| Formula | Case | Theory | Remark | Result |
|---|---|---|---|---|
| 8-formula-unit anatase TiO2 supercell with 1 Hf substituted for Ti | 0% biaxially strained (101) film, P-42m structure, axes as in the parent anatase cell | LDA | the same calculation in PBEsol on the r2SCAN+rVV10 structure missed its lab check | electronic dielectric constant along a 6.53; ε∞ (E ∥ b) 6.53; high-frequency relative permittivity parallel to the c axis 5.91 |
| Nb2O5 in non-crystalline form | one Ne atom, energetically preferred site in one glass model, centered 2.89 Å from the nearest atom of the unperturbed network, closest approach Ne–O at 2.91 Å | rev-vdW-DF2 on r2SCAN+rVV10 geometries | not checked against measurements; a learned potential made the glass | incorporation energy E_inc (free-gas reference, negative means bound) -0.10 eV |
| Si3N4 layer on the (001) surface of silicon | N atom (bonded to 1 H at 1.02 Å and 3 Si at 1.79 to 1.88 Å; bonded to the added H; 2.0 Å into the amorphous Si3N4 from the interface) at interstitial H (charge +1; 1.5 Å into the amorphous Si3N4 from the interface) in a stack | r2SCAN ΔSCF on HSE06 geometries | atoms' shifts narrowly missed their lab check; one small model of the interface | ΔBE(N 1s) vs. the interior mean of defect-free amorphous Si3N4 2.30 eV |
| Ga-substituted polar orthorhombic Hf0.5Zr0.5O2 with Ga on 6.25% of cation sites and 1.56% of the O sites vacant to compensate it | ε = +1% (biaxial), (111) film, Hf15Zr15Ga2O63 SQS supercell, uniform P reversal along the tetragonal-mediated path | HSE06 on r2SCAN+rVV10 geometries | the tetragonal structure is distorted | calculated electronic band gap (at the transition state) 5.16 eV |
| B_Hf at the 180° domain wall on (010) in polar orthorhombic Hf0.5Zr0.5O2 (space group Pca2_1) | Pbca-like wall with tetragonal mode reversed and polar layers in registry, layered cation order along c, q = -1, defect at (0, 0, 0) in the nonpolar parent cell, one defect per 53 Å² of wall | PBEsol on r2SCAN+rVV10 geometries | not checked against measurements; uncorrected for its images' field, which can attract the wall | E_bind (defect–wall, positive when attractive) 0.245 eV; abs(ΔE) between the two domains 0.000 eV |
| CH3N(CH)CH3 adsorbate on Rh(111) | - | optB88-vdW//rev-vdW-DF2 | the same calculation in rev-vdW-DF2 missed its lab check | formation energy w.r.t. CH4(g) + NH3(g) + H2(g) 1.97 eV |
| Ru(CO)2* dissociation into Ru(CO)* and CO* on Ru(0001) | - | optB88-vdW//rev-vdW-DF2 | this method puts whole depositions too far uphill | ΔrE for separately adsorbed species 0.07 eV |
| Cl on O's site in amorphous In-Ga-Zn oxide (In:Ga:Zn = 2:2:1) | charge +1, as a chloride ion, with Cl bonded to In at 2.45 Å, In at 2.51 Å, In at 2.55 Å | r2SCAN | a learned potential made the glass | ω_max of the defect (harmonic, host fixed) 332 cm-1; net atomic charge of that Cl from Bader analysis -0.64 e |
| CuCl2(001) surface | top Cu atom (originally bonded to 4 Cl) carrying 2 py (py = pyridine), surface area of 1.67 nm² per cell | r2SCAN+rVV10 | a lower magnetic state may exist; a state may be metastable | Bader partial charge on the copper atom 1.05 e; total Bader charge of the ligands 0.35 e; displacement of the Cu atom toward the vacuum 2.50 Å; shortest bond distance from the Cu atom to the surface 2.29 Å; number of bonds anchoring the copper atom to the surface that remain 3 |
| adsorbed cyclo[C(CH)CHCHCHCH] on the Ni-terminated δ-Ni2Si(100) surface (axes b < a < c) | - | rev-vdW-DF2 | - | net Bader charge of the adsorbate -0.97 e; ΔΦ_ads at an area of 1.05 nm² per adsorbate -0.48 eV; top harmonic vibrational frequency of the adsorbed species 3130 cm-1 |
| rutile TiO2 with 2 Ti replaced by Gd and 1 oxygen vacancy in a supercell of 12 formula units | stress-free P1 phase, most stable arrangement tested, ideal rutile frame with a ≤ b, single-domain state at fixed strain and 0 K | LDA | the same calculation in r2SCAN+rVV10 missed its lab check; the rutile cell is partly reconstructed; the rutile cell can't hold a distortion that may lower it; the cell is polar, so this may be a frozen ferroelectric's response; undoped rutile TiO2 comes out much too soft | minimum principal static relative permittivity 19.9; principal static dielectric constant ε2 (ε1 ≤ ε2 ≤ ε3) 41.4; largest eigenvalue of the static dielectric tensor 115 |
| O(2×1)/Mo(110) with threefold-hollow adsorption at θ_O = 0.5 | surface Mo atom (bonded to 2 O and 10 Mo, and to O of the adsorbate; 1.1 Å below the adsorbate-free surface's top heavy atom) beside intact adsorbed EtOH, coverage 0.89 × 10¹⁴ cm⁻² | r2SCAN on r2SCAN+rVV10 geometries | - | ground-state QTAIM charge of Mo 0.71 e; Bader atomic charge q(Mo) in the core-hole final state, hole charge counted 0.25 e |
| Ru self-diffusion along the coincidence interface of Ru(0001) with Ta-terminated WC-type TaN(0001) | coincidence-site match of 16:13 surface cells, θ = 13.9°, TaN strain 2.2%, 2.2% | RPBE | the same calculation in r2SCAN missed its lab check; an idealized interface | VFE of Ru 1.34 eV; E_f(Ru_i) 4.13 eV |
| gaseous CF3OH | name: trifluoromethanol | ωB97X-D3(BJ) | - | minimum C-F bond length 1.326 Å; maximum C–F bond length 1.346 Å; carbon–oxygen distance 1.347 Å; oxygen–hydrogen distance 0.965 Å |
| the gas-phase dissociative ionization e⁻ + WF4Cl → WF4⁺ + Cl + 2 e⁻ | - | B2GP-PLYP-D3(BJ)//ωB97X-D3(BJ) | not checked against measurements | 0 K thermochemical threshold energy 12.22 eV |
| amorphous Ta2O5 with 4.7 OH per nm² | MoO2Cl2 adsorbed on a full inhibitor layer of butylphosphonic acid (bound by BuPO3H2 + OH* → PC4H10O3* + H2O; 4.7 per nm²), 1.27 nm² cell, gas at 10 Pa | transition-state theory on HSE06-D3(BJ)//r2SCAN+rVV10 | not checked against measurements; one patch of a glass that a learned potential made; the slab has a lower form; with estimated vibrations | log10(equilibrium coverage) of the molecularly adsorbed species at 400 °C, as a fraction of sites and with reactions neglected -9.0 |
| GaN | hydrogen-vacancy pair (H_i–V_Ga), charge 0, spin 1, about Cs symmetry, nucleus: Ga with 4 N at 1.93 to 1.95 Å, 1.93 Å from the atom with the most spin, mean of 2 alike, the lower in isotropic coupling's size of 2 such | r2SCAN on HSE06 geometries | the isotropic part lacks core polarization; in a test radical the isotropic part was over 25% off the all-electron value | A_iso(⁶⁹Ga) -50.6 MHz; b(⁶⁹Ga) (axial hf term, A∥ = a + 2b) 0.58 MHz |
| amorphous indium gallium zinc oxide with an atomic ratio of In:Ga:Zn = 1:3:2 | O atom (of a hydroxyl; neighbours Zn at 1.97 Å (which has 4 O), In at 2.11 Å (6 O); H at 0.984 Å; 0.98 Å from the defect) at interstitial H (charge +1; as a hydroxyl; nearest metals Zn at 2.5 Å, In at 2.7 Å, Zn at 2.8 Å, Ga at 3.0 Å and Zn at 3.0 Å) | r2SCAN ΔSCF | a learned potential made the glass; without the cell's charged background, about 0.2 eV higher per unit of positive charge | O 1s core-level binding energy shift relative to the O average in the defect-free film 1.12 eV |
| hexagonal AlN (layered, sheets fixed flat) with an average La cation-site occupancy of 16.7% and the dopants in successively filled adjacent layers perpendicular to c | Al40La8N48 periodic cell, no epitaxial constraint, relaxed lattice | PBEsol | not checked against measurements | lattice parameter a 3.479 Å; lattice constant c 4.479 Å |
| amorphous indium gallium zinc oxide with an atomic ratio of In:Ga:Zn = 3:1:1 | Ga atom (bonded to 4 O; to 5 O without the defect; 3.88 Å from the defect) at interstitial H (charge +1; as a hydroxyl; nearest metals In at 2.6 Å, Zn at 2.7 Å, In at 2.7 Å, Ga at 2.7 Å and In at 2.8 Å) | LAK on r2SCAN geometries | such values missed their lab check; a learned potential made the glass | ⁷¹Ga quadrupolar coupling constant C_Q 20.1 MHz |
| fluorine-passivated Si(100)-2×1 surface with one fluorine atom on each dimer atom | etch step (*Si)SiF3 + HCl(g) → *SiH + SiClF3(g) (HCl breaking the last Si-Si back bond; once the site has reacted with 2 F2), simulation cell of 1.18 nm² | r2SCAN+rVV10 | may include the relief of strain in an etched pit | zero-point contribution to ΔE_rxn from separated reactants to separated products 0.05 eV |
| amorphous SiO2 surface model (OH coverage = 4.1 nm⁻²) | band of the umbrella of CH3 bonded to N (2 modes per cell) at the reacting site after the step O-H* + O-Hf(C5H5)(NMe2)2* → (O)2Hf(C5H5)(NMe2)* + HNMe2 (earlier: HfCp(NMe2)3 binds at O-H and loses NMe2 as HNMe2), in-plane cell area of 1.5 nm² | r2SCAN+rVV10 | not checked against measurements; one small patch, and a learned potential made the glass; the product may have lower forms | absolute IR intensity A per cell (E-field perpendicular to the surface) 1.0 km/mol |
| SiO2 on 4H-SiC(11-20) | C atom (bonded to 4 Si at 1.82 to 1.88 Å; 1.8 Å from the defect's centre; 2.3 Å into the 4H-SiC from the interface) at a Si dangling bond (backed by three C) (charge 0; spin moment 1 μB; 0.8 Å into the 4H-SiC from the interface) in a stack | r2SCAN ΔSCF on HSE06 geometries | atoms' shifts narrowly missed their lab check; one small model of the interface; the mean of any spin-split line | C 1s core-level shift relative to the mean binding energy inside defect-free 4H-SiC -0.15 eV |
| ring-C5 adsorbed on Ir(111) | ring-C5: a ring of bare carbon atoms | RPBE//rev-vdW-DF2 | the same calculation in rev-vdW-DF2 missed its lab check | formation energy relative to CH4(g) and H2(g) 11.84 eV |